First-principles data

geikielite (MgTiO₃) (R3̄) was studied in DFT-r2SCAN, where its modulus of the titanium nuclear quadrupole coupling e²Qq/h equals 17.8 MHz, its max. NQR freq. (Ti) equals 3.82 MHz, its oxygen electric field gradient (Vzz) equals -1.89 ×10²¹ V/m², its quadrupole asymmetry parameter for oxygen equals 0.68, its modulus of the oxygen nuclear quadrupole coupling e²Qq/h equals 1.17 MHz and its max. NQR freq. (O) equals 0.326 MHz.

K₃Y₂BiO₆ (C2/m) was studied in DFT-r2SCAN, where its electron density-of-states effective mass equals 6.0 m₀, its effective density of states in the conduction band at 300 K equals 3.7e+20 cm⁻³, its gap to the next-higher conduction band equals 0.91 eV, its hole effective mass mh* equals 3.9 m₀, its valence-band density-of-states effective mass equals 10 m₀ and its effective valence band density of states (300 K) equals 8.4e+20 cm⁻³.